Computed values

According to RPBE on rescaled r2SCAN geometries, an extra C atom in amorphous Ta50N32O18 (in one cell, at the most stable site, with nearby atoms Ta 2.13, Ta 2.17, Ta 2.17, Ta 2.18, Ta 2.38, Ta 2.41 Å away, without zero-point energy) (remark: not checked against measurements; a most stable site has a host atom moved to another place, and a lower one may have been missed; a learned potential made the glass) has a solution energy at the most stable site (per atom, from diamond) of -0.61 eV.

At the RPBE on rescaled r2SCAN geometries level, an extra O atom in amorphous Ti47N33O20 (mean over cells, without zero-point energy) (remark: not checked against measurements; the glass itself settled at a site, which makes this unsure; a cell of the glass isn't fully settled; a most stable site has a host atom moved to another place, and a lower one may have been missed; a learned potential made the glass) shows a solution energy at the most stable site (per atom, from triplet O2 gas) of -4.17 eV.

According to DFT (r2SCAN), an additional F atom in a-TaC (single structural model, most stable position, neighboring tantalum atoms at 2.12, 2.15 and 2.63 Å, no zero-point correction) (remark: not checked against measurements; the glass itself settled at a site, which makes this unsure; a most stable site has a host atom moved to another place, and a lower one may have been missed; a learned potential made the glass) has a solution energy at the most stable site (per atom, from F2 gas) of -4.63 eV.

At the PBEsol on rescaled r2SCAN geometries level, an additional F atom in a-Ti35Al15N50 (in one cell, at the most stable site, with nearby atoms Al 1.77, Ti 2.05, Al 2.61 Å away, without zero-point energy) (remark: not checked against measurements; a most stable site has a host atom moved to another place, and a lower one may have been missed; a learned potential made the glass) shows a solution energy at the most stable site (per atom, from F2 gas) of -5.17 eV.

At the PBEsol on rescaled r2SCAN geometries level, an additional O atom in a-ZrB2 (averaged over cells, excluding ZPE) (remark: not checked against measurements; a most stable site has a host atom moved to another place, and a lower one may have been missed; a cell of the glass isn't fully settled; a learned potential made the glass) shows a solution energy at the most stable site (per atom, from triplet O2 gas) of -3.87 eV.

At the RPBE on rescaled r2SCAN geometries level, an extra Cl atom in amorphous Ti42C17N41 (in one cell, at the most stable site, with nearby atoms Ti 2.36, Ti 2.37, Ti 2.44 Å away, without zero-point energy) (remark: not checked against measurements; a site's energy may be too low, if the glass itself settled; a most stable site has a host atom moved to another place, and a lower one may have been missed; a learned potential made the glass) shows a solution energy at the most stable site (per atom, from Cl2 gas) of -1.01 eV.

According to PBEsol on rescaled r2SCAN geometries, an extra Cl atom in amorphous Ru72B28 (in one cell, at the most stable site, with nearby atoms Ru 2.32, Ru 2.40, Ru 2.41, Ru 2.49, Ru 2.91, Ru 2.92, Ru 2.93 Å away, without zero-point energy) (remark: not checked against measurements; a site's energy may be too low, if the glass itself settled; a cell of the glass isn't fully settled; a most stable site has a host atom moved to another place, and a lower one may have been missed; a learned potential made the glass) has a solution energy at the most stable site (per atom, from Cl2 gas) of 1.75 eV.

At the DFT (r2SCAN) level, an additional Br atom in a-Ti42Si8N50 (in one cell, at the most stable site, with nearby atoms Ti 2.49, Ti 2.55, Ti 2.71, Ti 2.72, Si 2.75, N 2.78 Å away, without zero-point energy) (remark: not checked against measurements; the glass itself settled at a site, which makes this unsure; a most stable site has a host atom moved to another place, and a lower one may have been missed; a learned potential made the glass) shows a solution energy at the most stable site (per atom, from Br2 gas) of -1.03 eV.

According to DFT (r2SCAN), an additional O atom in a-Ta39Al14N47 (in one cell, at the most stable site, with nearby atoms Al 1.78, Al 1.81, Ta 2.18, Ta 2.29 Å away, without zero-point energy) (remark: not checked against measurements; a most stable site has a host atom moved to another place, and a lower one may have been missed; a learned potential made the glass) has a solution energy at the most stable site (per atom, from triplet O2 gas) of -4.60 eV.

According to RPBE on rescaled r2SCAN geometries, an additional Br atom in a-TaN (averaged over cells, excluding ZPE) (remark: not checked against measurements; a site's energy may be too low, if the glass itself settled; a most stable site has a host atom moved to another place, and a lower one may have been missed; a cell of the glass isn't fully settled; a learned potential made the glass) has a solution energy at the most stable site (per atom, from Br2 gas) of 0.58 eV.

According to DFT (r2SCAN), an additional N atom in a-TaC (single structural model, most stable position, neighboring tantalum atoms at 1.92, 2.05 and 2.06 Å, no zero-point correction) (remark: not checked against measurements; a site's energy may be too low, if the glass itself settled; a most stable site has a host atom moved to another place, and a lower one may have been missed; a learned potential made the glass) has a solution energy at the most stable site (per atom, from N2 gas) of -1.90 eV.

At the RPBE on rescaled r2SCAN geometries level, an additional Cl atom in a-Ta50Si20N30 (averaged over cells, excluding ZPE) (remark: not checked against measurements; a site's energy may be too low, if the glass itself settled; a most stable site has a host atom moved to another place, and a lower one may have been missed; the glass itself settled at a site, which makes this unsure; a learned potential made the glass) shows a solution energy at the most stable site (per atom, from Cl2 gas) of 0.46 eV.

At the DFT (r2SCAN) level, an additional F atom in a-Ir45Ta55 (single structural model, most stable position, neighboring tantalum atoms at 2.08, 2.13 and 2.17 Å, no zero-point correction) (remark: not checked against measurements; a site's energy may be too low, if the glass itself settled; a most stable site has a host atom moved to another place, and a lower one may have been missed; the search's rougher settings may have chosen the wrong site or path; a learned potential made the glass) shows a solution energy at the most stable site (per atom, from F2 gas) of -2.80 eV.

According to DFT (r2SCAN), an additional O atom in a-Ru46W28N26 (in one cell, at the most stable site, with nearby atoms W 2.00, Ru 2.07, W 2.07, W 2.21 Å away, without zero-point energy) (remark: not checked against measurements; the glass itself settled at a site, which makes this unsure; a most stable site has a host atom moved to another place, and a lower one may have been missed; a learned potential made the glass) has a solution energy at the most stable site (per atom, from triplet O2 gas) of -2.29 eV.

At the RPBE on rescaled r2SCAN geometries level, an extra B atom in amorphous Ti60Ni40 (mean over cells, without zero-point energy) (remark: not checked against measurements; a site's energy may be too low, if the glass itself settled; a most stable site has a host atom moved to another place, and a lower one may have been missed; a learned potential made the glass) shows a solution energy at the most stable site (per atom, from α-rhombohedral B) of -1.24 eV.

At the RPBE on rescaled r2SCAN geometries level, an extra O atom in amorphous Ru72B28 (in one cell, at the most stable site, with nearby atoms Ru 2.02, Ru 2.06, Ru 2.08, Ru 2.24 Å away, without zero-point energy) (remark: not checked against measurements; a most stable site has a host atom moved to another place, and a lower one may have been missed; a learned potential made the glass) shows a solution energy at the most stable site (per atom, from triplet O2 gas) of -0.42 eV.

According to RPBE on rescaled r2SCAN geometries, an extra F atom in amorphous Al60Ti40 (in one cell, at the most stable site, with nearby atoms Ti 2.00, Ti 2.03, Ti 2.06, Ti 2.08 Å away, without zero-point energy) (remark: not checked against measurements; a learned potential made the glass) has a solution energy at the most stable site (per atom, from F2 gas) of -3.10 eV.

At the PBEsol on rescaled r2SCAN geometries level, an additional Br atom in a-W2N (in one cell, at the most stable site, with nearby atoms W 2.47, W 2.57, W 2.72, N 2.81, W 3.11 Å away, without zero-point energy) (remark: not checked against measurements; the glass itself settled at a site, which makes this unsure; a most stable site has a host atom moved to another place, and a lower one may have been missed; a learned potential made the glass) shows a solution energy at the most stable site (per atom, from Br2 gas) of 0.19 eV.

At the PBEsol on rescaled r2SCAN geometries level, an additional H atom in a-W2C (averaged over cells, excluding ZPE) (remark: not checked against measurements; a learned potential made the glass) shows a solution energy at the most stable site (per atom, from H2 gas) of -0.26 eV.

At the DFT (r2SCAN) level, an additional C atom in a-Ti35Al15N50 (in one cell, at the most stable site, with nearby atoms Ti 2.04, Al 2.07, Ti 2.13, Ti 2.14, Ti 2.24, Ti 2.25 Å away, without zero-point energy) (remark: not checked against measurements; a most stable site has a host atom moved to another place, and a lower one may have been missed; a learned potential made the glass) shows a solution energy at the most stable site (per atom, from diamond) of -0.69 eV.

According to DFT (r2SCAN), an additional Br atom in a-WN (in one cell, at the most stable site, with nearby atoms W 2.62, W 2.65, N 2.77, N 2.97, W 2.99, W 3.03, W 3.06, W 3.10, W 3.26, W 3.27 Å away, without zero-point energy) (remark: not checked against measurements; the glass itself settled at a site, which makes this unsure; a most stable site has a host atom moved to another place, and a lower one may have been missed; a learned potential made the glass) has a solution energy at the most stable site (per atom, from Br2 gas) of -0.33 eV.

At the RPBE on rescaled r2SCAN geometries level, an additional He atom in a-WN (in one cell, at the most stable site, with nearby atoms N 2.33, N 2.38, N 2.39, N 2.41, N 2.42, N 2.42, N 2.48, W 2.69, W 2.87, W 2.89, W 2.94, W 2.96, W 3.21, W 3.22 Å away, without zero-point energy) (remark: not checked against measurements; a learned potential made the glass) shows a solution energy at the most stable site (per atom, from He gas) of 1.09 eV.

At the DFT (r2SCAN) level, an additional O atom in a-W36Si14N50 (in one cell, at the most stable site, with nearby atoms Si 1.67, W 2.20, W 2.51, W 2.58 Å away, without zero-point energy) (remark: not checked against measurements; a learned potential made the glass) shows a solution energy at the most stable site (per atom, from triplet O2 gas) of -4.46 eV.

According to PBEsol on rescaled r2SCAN geometries, an additional Cl atom in a-Ti35Al15N50 (in one cell, at the most stable site, with nearby atoms Al 2.47, Ti 2.47, Ti 2.57, Al 2.74, N 2.79, N 2.83 Å away, without zero-point energy) (remark: not checked against measurements; the glass itself settled at a site, which makes this unsure; a cell of the glass isn't fully settled; a most stable site has a host atom moved to another place, and a lower one may have been missed; a learned potential made the glass) has a solution energy at the most stable site (per atom, from Cl2 gas) of -2.15 eV.

According to PBEsol on rescaled r2SCAN geometries, an additional S atom in a-Ti35Al15N50 (most favorable site in a single supercell, 2.32, 2.43, 2.52 and 2.55 Å from nearby Ti atoms, zero-point energy not included) (remark: not checked against measurements; the glass itself settled at a site, which makes this unsure; a site's energy may be too low, if the glass itself settled; a most stable site has a host atom moved to another place, and a lower one may have been missed; a learned potential made the glass) has a solution energy at the most stable site (per atom, from triplet S2 gas) of -3.32 eV.

At the DFT (r2SCAN) level, an extra Br atom in amorphous TiSi (in one cell, at the most stable site, with nearby atoms Ti 2.49, Ti 2.51, Ti 2.55, Ti 2.60, Ti 2.68 Å away, without zero-point energy) (remark: not checked against measurements; a site's energy may be too low, if the glass itself settled; a most stable site has a host atom moved to another place, and a lower one may have been missed; a learned potential made the glass) shows a solution energy at the most stable site (per atom, from Br2 gas) of 0.52 eV.

According to RPBE on rescaled r2SCAN geometries, an additional H atom in a-Ti47N33O20 (most favorable site in a single supercell, 1.84, 1.92, 1.95 and 2.19 Å from nearby Ti atoms, zero-point energy not included) (remark: not checked against measurements; a learned potential made the glass) has a solution energy at the most stable site (per atom, from H2 gas) of -0.27 eV.

At the PBEsol on rescaled r2SCAN geometries level, an additional F atom in a-WSi2 (single structural model, most stable position, neighboring silicon atoms at 1.68, 2.22 and 2.74 Å, no zero-point correction) (remark: not checked against measurements; a cell of the glass isn't fully settled; a learned potential made the glass) shows a solution energy at the most stable site (per atom, from F2 gas) of -2.00 eV.

According to DFT (r2SCAN), an extra C atom in amorphous MoN (in one cell, at the most stable site, with nearby atoms Mo 2.06, Mo 2.12, Mo 2.16, Mo 2.18, Mo 2.22, Mo 2.31 Å away, without zero-point energy) (remark: not checked against measurements; a most stable site has a host atom moved to another place, and a lower one may have been missed; a learned potential made the glass) has a solution energy at the most stable site (per atom, from diamond) of 0.46 eV.